Relaxed structures from a DFT study of the aqueous equilibrium [Co(NO3)(H2O)5]²⁺ ⇌ [Co(NO3)(OH)(H2O)4]⁺ + H⁺; ligand, in any protonation state: nitrate

They can include metastable forms and fragments. Learned potentials proposed many of the starting structures.

A dissolved species (1 Co, 9 H, 1 N and 8 O atoms, charge +1, singlet), relaxed in B3LYP-D4 in a continuum of water:
19
pbc="F F F"
Co 0.348 -0.03 0.161
O -1.31 -0.52 -0.791
N -2.42 0.132 -0.841
O -3.366 -0.404 -1.401
O -2.501 1.262 -0.33
O -0.555 -0.167 1.857
O 1.971 0.18 0.996
O 0.699 -1.932 0.188
O 1.211 0.212 -1.543
O 0.004 1.856 0.236
H -0.97 1.933 0.057
H 0.108 -0.161 2.572
H -1.038 -1.01 1.948
H 2.057 1.109 1.261
H 1.619 -2.085 0.47
H 0.606 -2.368 -0.679
H 2.171 0.079 -1.44
H 0.915 -0.413 -2.231
H 0.453 2.327 -0.488

A dissolved species (1 Co, 7 H, 1 N and 7 O atoms, charge +1, singlet), relaxed in B3LYP-D4 in a continuum of water:
16
pbc="F F F"
Co 0.018 0.026 0.109
O 0.714 -1.368 1.267
N 0.723 -2.241 0.318
O 0.306 -1.755 -0.786
O 1.084 -3.373 0.468
O -0.743 1.103 -1.288
O 0.037 1.425 1.285
O 1.82 0.503 -0.366
O -1.756 -0.529 0.596
H 1.999 1.407 -0.047
H -0.392 0.896 -2.174
H -1.921 -0.464 1.555
H -0.859 1.79 1.366
H 1.984 0.515 -1.327
H -0.57 2.053 -1.143
H -2.443 0.013 0.167

A dissolved species (1 Co, 9 H, 1 N and 8 O atoms, charge +1, singlet), relaxed in B3LYP-D4 in a continuum of water:
19
pbc="F F F"
Co 0.056 -0.146 -0.38
O -1.281 -0.428 1.054
N -1.367 0.161 2.195
O -0.619 1.12 2.457
O -2.2 -0.255 2.989
O -1.378 0.482 -1.508
O 0.441 1.661 0.115
O -0.4 -1.943 -0.935
O 1.458 -0.847 0.741
O 1.262 -0.107 -1.765
H -1.135 0.39 -2.448
H -1.55 1.433 -1.376
H 0.188 1.723 1.075
H 1.39 1.87 0.05
H -0.2 -2.609 -0.251
H 0.151 -2.18 -1.705
H 1.587 -0.358 1.575
H 2.294 -0.761 0.244
H 1.302 0.793 -2.127

A dissolved species (1 Co, 9 H, 1 N and 8 O atoms, charge +1, singlet), relaxed in B3LYP-D4 in a continuum of water:
19
pbc="F F F"
Co 0.018 -0.094 -0.366
O -1.312 -0.281 1.085
N -1.132 0.093 2.307
O -2.043 -0.1 3.101
O -0.057 0.627 2.629
O -1.424 0.586 -1.454
O 0.445 1.718 0.104
O -0.491 -1.87 -0.92
O 1.417 -0.825 0.735
O 1.25 -0.045 -1.729
H -1.508 0.137 -2.315
H -1.322 1.535 -1.652
H 0.541 1.803 1.075
H 1.303 1.963 -0.289
H -0.44 -2.518 -0.193
H 0.151 -2.166 -1.592
H 1.428 -0.394 1.614
H 2.283 -0.65 0.324
H 0.892 0.481 -2.462

A dissolved species (1 Co, 9 H, 1 N and 8 O atoms, charge +1, singlet), relaxed in B3LYP-D4 in a continuum of water:
19
pbc="F F F"
Co -0.023 -0.357 0.087
O -0.126 1.141 -1.196
N -0.496 2.351 -0.946
O -0.253 3.202 -1.793
O -1.085 2.614 0.114
O 1.546 -0.9 -0.898
O 0.088 -1.861 1.137
O 1.114 0.69 1.234
O -1.204 -1.344 -1.08
O -1.558 0.196 1.092
H 2.056 0.477 1.097
H -1.163 -2.287 -0.835
H 0.968 -1.888 1.546
H 1.57 -0.566 -1.813
H -1.457 -0.024 2.035
H 1.622 -1.87 -0.955
H -0.948 -1.298 -2.019
H 0.94 0.544 2.181
H -1.591 1.182 1.011

A dissolved species (1 Co, 7 H, 1 N and 7 O atoms, charge +1, singlet), relaxed in B3LYP-D4 in a continuum of water:
16
pbc="F F F"
Co -0.051 -0.095 0.087
O 0.098 -0.521 1.975
N 0.919 0.446 2.197
O 1.175 1.114 1.141
O 1.383 0.681 3.277
O -1.523 1.068 0.513
O 0.082 0.655 -1.676
O 1.432 -1.273 -0.247
O -1.22 -1.422 -0.367
H 0.431 0.04 -2.348
H 1.111 -2.075 -0.701
H -2.349 0.698 0.15
H -1.412 -1.375 -1.317
H -1.444 1.974 0.161
H -0.765 0.983 -2.032
H 2.134 -0.898 -0.811

A dissolved species (1 Co, 9 H, 1 N and 8 O atoms, charge +1, singlet), relaxed in B3LYP-D4 in a continuum of water:
19
pbc="F F F"
Co 0.046 -0.312 -0.127
O -1.687 0.246 0.484
N -2.012 1.436 0.892
O -3.086 1.542 1.468
O -1.261 2.393 0.681
O 0.486 1.371 -1.058
O 1.715 -1.055 -0.766
O -0.271 -1.944 0.657
O 0.835 0.321 1.509
O -0.829 -0.917 -1.74
H 1.655 0.833 1.383
H 0.006 2.074 -0.564
H 1.43 1.606 -1.025
H 2.504 -0.572 -0.456
H 1.807 -1.963 -0.421
H -1.103 -1.881 1.151
H 1.067 -0.442 2.07
H -0.24 -0.879 -2.515
H -1.061 -1.857 -1.624

A dissolved species (1 Co, 9 H, 1 N and 8 O atoms, charge +1, singlet), relaxed in B3LYP-D4 in a continuum of water:
19
pbc="F F F"
Co -0.2 0.343 0.198
O -0.945 -1.371 -0.422
N -0.274 -2.308 -1.006
O 0.941 -2.151 -1.212
O -0.88 -3.319 -1.331
O 1.281 -0.53 1.063
O -1.748 1.183 -0.597
O -1.254 0.098 1.801
O 0.765 0.609 -1.445
O 0.254 1.999 0.861
H 1.968 0.079 1.389
H 1.724 -1.158 0.457
H -1.635 2.148 -0.507
H -1.809 1.012 -1.555
H -1.01 0.809 2.423
H -1.046 -0.738 2.258
H 1.245 -0.208 -1.695
H 1.424 1.325 -1.413
H 1.199 2.178 0.731

A dissolved species (1 Co, 9 H, 1 N and 8 O atoms, charge +1, quintet), relaxed in B3LYP-D4 in a continuum of water:
19
pbc="F F F"
Co 0.285 0.484 0.234
O -1.054 0.723 -1.343
N -2.233 0.239 -1.489
O -2.77 -0.383 -0.556
O -2.797 0.412 -2.566
O 0.322 2.189 0.765
O 1.774 -0.137 1.598
O 0.278 -1.599 -0.234
O 1.714 0.665 -1.235
O -1.171 -0.068 1.587
H -1.944 -0.332 1.034
H 2.528 0.148 -1.114
H -0.087 2.441 1.613
H 0.615 -1.8 -1.124
H 2.578 0.411 1.587
H 2.073 -1.047 1.431
H -0.594 -2.026 -0.183
H -0.941 -0.83 2.146
H 1.422 0.511 -2.15

A dissolved species (1 Co, 7 H, 1 N and 7 O atoms, charge +1, quintet), relaxed in B3LYP-D4 in a continuum of water:
16
pbc="F F F"
Co 0.119 -0.087 -0.236
O -1.712 1.102 0.045
N -1.579 1.08 1.306
O -0.55 0.438 1.706
O -2.351 1.615 2.068
O 1.314 1.614 -0.026
O -0.073 -0.067 -1.997
O -0.89 -1.875 0.162
O 1.778 -1.113 0.281
H -0.814 0.383 -2.442
H 0.833 2.456 -0.104
H -1.859 -1.796 0.2
H 2.655 -0.766 0.045
H 1.804 -2.077 0.16
H -0.713 -2.573 -0.493
H 2.038 1.666 -0.674

A dissolved species (1 Co, 9 H, 1 N and 8 O atoms, charge +1, quintet), relaxed in B3LYP-D4 in a continuum of water:
19
pbc="F F F"
Co -0.292 -0.24 -0.395
O -0.72 -0.246 1.65
N -1.109 0.739 2.375
O -1.132 1.888 1.903
O -1.449 0.502 3.532
O -1.968 -0.026 -0.977
O -0.412 -2.292 -0.233
O 0.049 1.818 -0.531
O 1.687 -0.364 0.333
O 0.615 -0.514 -2.263
H -2.31 0.864 -1.175
H 0.25 -2.808 -0.724
H -0.425 -2.656 0.669
H 0.989 2.062 -0.57
H -0.291 2.152 0.331
H 2.372 0.039 -0.228
H 1.816 0.01 1.222
H 1.292 -1.212 -2.298
H 1.04 0.284 -2.62

A dissolved species (1 Co, 9 H, 1 N and 8 O atoms, charge +1, quintet), relaxed in B3LYP-D4 in a continuum of water:
19
pbc="F F F"
Co 0.337 0.003 0.417
O 0.836 1.655 -0.68
N 0.736 1.835 -1.953
O -0.212 1.323 -2.567
O 1.578 2.535 -2.504
O 0.863 -1.293 -1.176
O 1.938 -0.185 1.189
O -0.527 -1.561 1.496
O -0.422 1.373 1.824
O -1.524 0.117 -0.53
H -1.351 0.489 -1.426
H 1.457 -2.01 -0.896
H 0.108 -1.73 -1.606
H 2.146 -0.994 1.692
H -1.221 -1.285 2.119
H -0.922 -2.267 0.955
H -0.522 1.004 2.718
H -1.301 1.714 1.585
H -1.997 -0.722 -0.655

A dissolved species with 12 outer waters (1 Co, 33 H, 1 N and 20 O atoms, charge +1, singlet), relaxed in B3LYP-D4 in a continuum of water:
55
pbc="F F F"
Co -0.368 0.284 0.03
O -2.234 0.727 0.337
N -2.695 1.889 0.651
O -3.855 1.935 1.066
O -2.004 2.903 0.523
O 0.025 1.948 -0.923
O 1.453 -0.255 -0.306
O -0.654 -1.335 0.92
O 0.079 1.128 1.705
O -0.92 -0.452 -1.656
H 0.84 1.792 1.65
H -0.504 2.649 -0.489
H 0.991 2.231 -0.919
H 2.071 -0.053 0.452
H 1.481 -1.247 -0.38
H -1.607 -1.548 1.004
H 0.371 0.448 2.349
H -0.259 -1.058 -2.1
H -1.772 -0.986 -1.591
O 1.1 -2.947 -0.249
H 1.682 -3.242 0.489
H 0.31 -2.539 0.202
O 1.903 3.996 -3.453
H 2.546 3.883 -4.17
H 1.151 3.393 -3.677
O 0.699 -2.206 -2.855
H 1.496 -1.816 -3.244
H 1.003 -2.643 -2.028
O 0.925 -1.279 2.992
H 0.229 -1.429 2.277
H 0.495 -1.434 3.847
O -3.175 -1.81 -1.543
H -3.108 -2.648 -2.026
H -3.285 -2.062 -0.591
O -3.319 -2.247 1.131
H -3.482 -3.126 1.503
H -4.003 -1.645 1.526
O 2.484 -3.465 2.11
H 2.014 -2.708 2.528
H 3.42 -3.212 2.117
O -0.259 2.294 -3.711
H -0.088 1.465 -4.184
H -0.267 2.044 -2.763
O 2.189 2.69 1.682
H 2.755 1.901 1.822
H 2.349 2.933 0.747
O 2.508 2.81 -1.107
H 2.4 3.297 -1.969
H 3.123 2.083 -1.294
O -5.07 -0.423 2.109
H -4.686 0.39 1.72
H -5.954 -0.493 1.718
O 3.075 0.062 1.818
H 2.49 -0.441 2.425
H 3.913 -0.424 1.782

A dissolved species with 12 outer waters (1 Co, 33 H, 1 N and 20 O atoms, charge +1, quintet), relaxed in B3LYP-D4 in a continuum of water:
55
pbc="F F F"
Co 1.855 0.078 0.301
O 3.144 1.335 -0.777
N 3.243 1.41 -2.05
O 2.2 1.47 -2.734
O 4.357 1.452 -2.561
O 2.131 -1.354 -1.206
O 3.105 -0.652 1.348
O 0.272 -1.025 1.125
O 1.597 1.734 1.555
O 0.312 0.863 -0.895
H 0.738 1.16 -1.73
H 2.372 -2.246 -0.834
H 1.433 -1.528 -1.883
H 2.868 -1.481 1.833
H -0.38 -0.483 1.667
H -0.276 -1.353 0.368
H 1.235 1.508 2.461
H 1.009 2.42 1.199
H -0.337 0.132 -1.114
O 1.883 -2.912 2.325
H 1.744 -3.248 3.223
H 1.086 -2.388 2.087
O -3.976 1.973 -0.828
H -3.153 2.203 -0.328
H -4.704 2.319 -0.291
O 2.794 -3.741 -0.137
H 2.273 -4.47 -0.506
H 2.469 -3.632 0.786
O 0.35 -1.978 -3.218
H 0.53 -2.865 -3.564
H 0.655 -1.344 -3.918
O 0.58 1.037 3.913
H -0.312 0.79 3.574
H 0.431 1.764 4.536
O -3.866 -0.731 -0.786
H -3.974 0.257 -0.844
H -4.573 -1.112 -1.329
O -1.222 -1.269 -1.116
H -2.202 -1.151 -1.133
H -0.913 -1.65 -1.966
O -1.578 0.373 2.403
H -2.389 -0.187 2.309
H -1.681 1.118 1.758
O -1.623 2.335 0.497
H -0.917 1.934 -0.055
H -1.219 3.145 0.888
O -3.785 -1.178 1.94
H -3.615 -2.118 2.104
H -3.866 -1.1 0.959
O -0.392 4.494 1.677
H 0.068 4.245 2.495
H 0.285 4.935 1.141
O 1.389 -0.148 -4.94
H 0.758 0.392 -5.44
H 1.787 0.467 -4.292
